RPBE + transition-state theory with a kT/h prefactor predicts that a Si dangling bond (backed by two O and one Si) near the interface of SiO2 on Si(001) (model 2) (0.9 Å into the amorphous SiO2 from interface 1, total charge 0, reaction: Si-H + H′2 → Si-H′ + HH′) (remark: one path at one site in one model; the same calculation in HSE06 missed its lab check) has a base-10 logarithm of the zero-point-corrected forward rate in s⁻¹ at 125 °C of -16.1, a base-10 logarithm of the zero-point-corrected forward rate in s⁻¹ at 400 °C of -4.0, a log10 of the ZPE-corrected reverse rate constant in s⁻¹ at 125 °C of -19.0 and a log10 of the ZPE-corrected reverse rate constant in s⁻¹ at 400 °C of -5.7. HSE06 + transition-state theory with a kT/h prefactor gives a Si dangling bond with two C back-bonds and one N back-bond near the nitridated SiO2/4H-SiC(11-20) interface (0.6 Å into the 4H-SiC from interface 1, total charge 0, reaction: Si-H + H′2 → Si-H′ + HH′) (remark: one path at one site in one model; an end point may not be fully relaxed; the path dips below its start; this method missed its lab check) a base-10 logarithm of the zero-point-corrected forward rate in s⁻¹ at 125 °C of -13.4 and a base-10 logarithm of the zero-point-corrected forward rate in s⁻¹ at 400 °C of -2.4. LC-ωPBE + transition-state theory with a kT/h prefactor gives an undercoordinated Si atom with a dangling bond and bonds to one Ge and two Si near the interface of nitrogen-incorporated SiO2 on Si0.75Ge0.25(110) constrained in plane to the Si lattice (0.9 Å into the Si0.75Ge0.25 from interface 2, total charge 0, reaction: Si• + H2 → Si-H + H) (remark: one path at one site in one model; the released atom ends up bonded, not free; the same calculation in HSE06 missed its lab check) a base-10 logarithm of the zero-point-corrected forward rate in s⁻¹ at 125 °C of -2.9, a base-10 logarithm of the zero-point-corrected forward rate in s⁻¹ at 400 °C of 3.8, a log10 of the ZPE-corrected reverse rate constant in s⁻¹ at 125 °C of 1.0 and a log10 of the ZPE-corrected reverse rate constant in s⁻¹ at 400 °C of 6.1.